Calculated properties

Calculations on Ti4Si3Ge in Pmmm with PET-MAD-S 1.6 (machine-learned potential) yield a ΔE<sub>f</sub> of -0.52 eV/atom.
Calculations on a two-dimensional structure of ZnSnSe<sub>2</sub> with PBE+D3(BJ) yield a ΔE<sub>f</sub> of -0.33 eV/atom.
With r²SCAN, we obtain for ordered Cs<sub>0.5</sub>Rb<sub>0.5</sub>CuS<sub>2</sub> in Amm2 (1/1 superlattice) a ΔE<sub>f</sub> of -0.70 eV/atom.
With PET-OMat-S (machine-learned potential), we obtain for ordered Hf<sub>0.5</sub>Zr<sub>0.5</sub>V<sub>2</sub> in F-43m (1/1 superlattice) a ΔE<sub>f</sub> of 0.03 eV/atom.
Calculations on yttrium scandate in P6<sub>3</sub>/mmc with DFT-LDA (remark: doubtful: it includes the strain energy of another functional's geometry) yield a ΔE<sub>f</sub> of -3.93 eV/atom.
With r²SCAN, we obtain for ordered In<sub>0.5</sub>Al<sub>0.5</sub>P<sub>0.5</sub>Sb<sub>0.5</sub> in P3m1 (remark: doubtful: it includes the strain energy of another functional's geometry) a ΔE<sub>f</sub> of -0.26 eV/atom.
Calculations on CoZrHfP in Pm (1/1 superlattice) with GGA-PBE yield a ΔE<sub>f</sub> of -0.95 eV/atom.
With r2SCAN+D3(BJ), we obtain for HfSnCl8 in P-1 (2 + 2 superlattice) a ΔE<sub>f</sub> of -1.65 eV/atom.
With MS2, we obtain for cadmium germanium nitride in P3m1 (remark: doubtful: it includes the strain energy of another functional's geometry) a ΔE<sub>f</sub> of 0.34 eV/atom.
With PET-MAD-S 1.6 (machine-learned potential), we obtain for GaAlNP in Pm (3/3 superlattice) a ΔE<sub>f</sub> of -0.56 eV/atom.
With PET-OMAD-S (machine-learned potential), we obtain for tantalum diphosphide in I4/mmm a ΔE<sub>f</sub> of -0.65 eV/atom.
Calculations on SnPdAgCu in P2<sub>1</sub> (2/2 superlattice) with DFT-LDA (remark: doubtful: it includes the strain energy of another functional's geometry) yield a ΔE<sub>f</sub> of -0.19 eV/atom.